With GGA-PBEsol, we obtain for Ga0.75Sc0.25N (wurtzite), La content 2.08% of cation sites (cell and ions relaxed to zero stress, single Ga35Sc12LaN48 SQS cell) (remark: not checked against measurements) an electromechanical coupling kt² of 7.4 %.
Calculations on MoO2Br2 adsorbed on Cu (111), bare (supercell area 0.88 nm², p_gas = 10 Pa) with transition-state theory on optB88-vdW//r2SCAN+rVV10 (remark: not checked against measurements) yield a log10 of the equilibrium fractional coverage by the intact molecule, ignoring reactions (250 °C) of -3.0.
With r²SCAN, we obtain for a vacancy of N next to interstitial H in wurtzite AlN in P63mc (charge -2) (remark: such values missed their lab check, which had only other elements) an initial-state Al 2p binding-energy shift from the perfect crystal (one atom 3.5 Å from the defect's centre, the higher in value of 2 sorts there) of -0.80 eV.
Calculations on the aqueous conversion of [TiO(C2H3O2)(OH)2(H2O)2]⁻ (octahedral, singlet, ligand bound by 1 carboxyl O) to [Ti(C2H3O2)(OH)4]⁻ (trigonal bipyramidal, singlet, ligand bound by 1 carboxyl O) (balanced by liquid water; ligand, in any protonation state: acetate) with ωB97M-V/SMD//B3LYP-D4 with 12 explicit outer waters and a learned potential's vibrations (remark: not checked against measurements; unsure by about 10 kJ/mol) yield a standard Gibbs energy change at 25 °C of 12.0 kJ/mol.
Calculations on the gas-phase ion-pair dissociation e⁻ + XeF2 → XeF⁺ + F⁻ + e⁻ with PBE0-D3(BJ)//ωB97X-D3(BJ) (remark: not checked against measurements) yield a thermochemical threshold energy at 0 K of 9.62 eV.
With transition-state theory on HSE06-D3(BJ)//r2SCAN+rVV10, we obtain for the reaction SiH2Cl2(g) → SiH2Cl* + Cl* (dissociative adsorption) at the two atoms of one dimer (bare Si and bare Si) on H-precovered Si0.5Ge0.5(001)-(2×1), reaction site excepted (A = 2.46 nm² per surface cell) (remark: r2SCAN+rVV10 missed its lab check on barriers; one random arrangement of the alloy) a log10 of the rate constant of crossing the barrier in s⁻¹ (from the adsorbed state, 800 °C) of 11.2 and a log10 of the rate constant of crossing the barrier in s⁻¹ (from the adsorbed state, 1000 °C) of 11.3.
Calculations on Sn on B's site in BN in F-43m (charge +1) with r2SCAN + T-matrix (remark: not checked against measurements; the defect's scattering is probably a little low; a weak resonance can come from the cell's size) yield a resonant phonon-scattering frequency of 5.4 THz.
Calculations on ZrCl4 adsorbed on fluorinated bixbyite Y2O3(111), with 3.1 bridging F per nm² (coverage 0.52 per nm², intact) with r2SCAN+rVV10 (remark: partly dissociated, with a bond stretched by over 18%; at best metastable, as a reacted form is lower in r2SCAN+rVV10) yield a shortest bond from adsorbate Cl to surface Y of 2.78 Å, a shortest bond from adsorbate Zr to surface O of 2.05 Å and a largest change in Zr-Cl bond length on adsorption of 0.473 Å.
With rev-vdW-DF2//r2SCAN+rVV10, we obtain for the reaction Br(g) → Br(surface) on initially unpassivated molybdenum (110) surface with bromine adsorbed to an areal density of 1.2 atoms/nm² (surface area of 0.84 nm² per cell) (remark: r2SCAN+rVV10 missed its lab check) a mean reaction energy (from zero up to this coverage) of -4.06 eV.
With r2SCAN+rVV10, we obtain for CF2 on clean monoclinic HfO2(001) (coverage 0.95 per nm², reacted: split into CF (on Hf and O) and F (on Hf), 1 C-F bond opened) (remark: the surface is metastable, as it has a lower form) a net Bader charge on the adsorbate's original atoms of -0.15 e and a vacuum level shift on adsorption of 0.36 eV.
With DD-r2SCAN, we obtain for a P_O center in rutile stannic oxide (most stable geometry for each charge state) (remark: the same atoms are lower as another defect; a doubtful state; not checked against measurements) a lowest principal value of the elastic dipole (positive if it expands the crystal) (charge +3, Fermi level at the valence band top) of 26.4 eV, a middle principal value of the elastic dipole (positive if it expands the crystal) (charge +3, Fermi level at the valence band top) of 28.6 eV and a highest principal value of the elastic dipole (positive if it expands the crystal) (charge +3, Fermi level at the valence band top) of 33.8 eV.
Calculations on LaRu3Si2 in P6/mmm, No. 191 (r2SCAN-relaxed structure) with LAK yield a ballistic conductance per area (across the (0001) plane) of 0.282 ×10¹⁵ S/m², a ballistic conductance per area (across the (10-10) plane) of 0.138 ×10¹⁵ S/m², a ballistic conductance per area (across the (11-20) plane) of 0.136 ×10¹⁵ S/m² and a ballistic conductance per area (across the (10-11) plane) of 0.266 ×10¹⁵ S/m².